Simulation summary

According to HSE06, a N vacancy defect in Ca(SCN)2 (C2/c, No. 15) has a (+/0) charge transition level above the VBM of 2.14 eV, a (+/0) charge transition level below the CBM of 2.46 eV, a (0/2-) charge transition level above the VBM of 3.17 eV, a (0/2-) charge transition level below the CBM of 1.43 eV, a (2-/3-) charge transition level above the VBM of 4.23 eV and a (2-/3-) charge transition level below the CBM of 0.37 eV.
At the r2SCAN with HSE06 band edges level, an O vacancy defect in brannerite-type CdV2O6 (atomic position 4i: 0.33, 0, 0.87) (remark: further charges may be stable) shows a number of unpaired spins in charge state +2 of 0.00 and a number of unpaired spins in charge state +1 of 1.
According to HSE06, the complex formed by interstitial H and a C atom occupying a Ga lattice site in GaN has a (2+/0) charge transition level above the VBM of 2.21 eV and a (2+/0) charge transition level below the CBM of 0.99 eV.
According to r2SCAN with HSE06 band edges, a P atom occupying a S lattice site in NaBS2 (R-3c, No. 167) (Wyckoff site 18e at 0.88, 0, 0.25, growth conditions giving the lowest defect formation energy) has a formation energy at the VBM for charge state +1 of 1.78 eV, a formation energy at the VBM for charge state 0 of 2.15 eV and a formation energy at the VBM for charge state -1 of 3.24 eV.
According to r2SCAN, a (001) slab of NaGe6As6 (C2/m, No. 12) (top layer a half-occupied layer of Na, then As) has a displacement of surface sodium atoms away from the middle of the slab of -0.40 angstrom.
At the HSE06 level, a Ga atom occupying a Ge lattice site in Sr3Al3Ge2SbO14 (P321, No. 150) shows a (+/0) charge transition level above the VBM of 0.69 eV, a (+/0) charge transition level below the CBM of 4.77 eV, a (0/-) charge transition level above the VBM of 1.29 eV and a (0/-) charge transition level below the CBM of 4.17 eV.
According to r2SCAN, a (20-1) slab of Er2Fe2Si2C (C2/m, No. 12) (top layer ErSi, then Fe) (remark: 4f moments left out) has a magnetization integrated within the sphere around each topmost Fe atom of 1.37 μ_B.
According to HSE06, interstitial H in K2NiF4-type Ca2SiO4 has a (+/-) charge transition level above the VBM of 3.51 eV and a (+/-) charge transition level below the CBM of 2.62 eV.
At the r2SCAN+rVV10 level, a (100) slab of C10H18O4Sn2 (P-1, No. 2) (top layer H (out of H3C2O2), then H2C (out of H3C), H, C, Sn, 2 H, H (out of H3C), H4O, C, H3C, H2C2O2 (out of H3C2O2) and C) shows a height of occupied surface states above the valence-band maximum (VBM) of 0.43 eV, an unoccupied surface-state position below the conduction band edge of 0.37 eV and a direction-averaged surface stress (tensile positive) of 0.0 N/m.
According to r2SCAN, the (001) surface of ZnC2O4 (P21/c) (ending in O over O and C, from the bulk band edges) has an ionization energy of 7.83 eV.
According to r2SCAN, a (10-10) slab of Ba3MgNb2O9 (P-3m1, No. 164) (top layer a half-occupied layer of BaMgO, then 2 O, from the bulk band edges) has an electron affinity χ of 1.59 eV.
At the r2SCAN level, a (210) slab of Ca6HfO8 (Fm-3m, No. 225) (top layer O, then 2 Ca (out of Ca2HfO2) and O, from the bulk band edges) shows an ionization energy of 4.78 eV.
At the r2SCAN+rVV10 level, CaMnC (P4/nmm, No. 129) shows a vertical distance between the top and bottom atoms of a layer of 4.95 angstrom, a strain ε of the layer when freed from the bulk of -0.9 %, a bulk layer spacing d of 8.38 angstrom and a minimum interatomic separation between neighbouring layers of 4.11 angstrom.
According to r2SCAN+rVV10, a (310) slab of PdSe2O5 (C2/c, No. 15) (top layer Se (out of SeO2), then 2 O, O, 2 O (out of SeO2) and Pd2Se2) has a direction-averaged surface stress (tensile positive) of 0.1 N/m.
At the r2SCAN level, a random alloy of Ag0.1Cu0.9GaO2 (R-3m) shows a V/N of 11.0 A^3/atom.
According to HSE06, a W atom occupying a Ta lattice site in Tl3Cu3Ta2S8 (C2, No. 5) has a (+/0) charge transition level above the VBM of 1.83 eV, a (+/0) charge transition level below the CBM of 0.79 eV, a (0/-) charge transition level above the VBM of 2.39 eV and a (0/-) charge transition level below the CBM of 0.23 eV.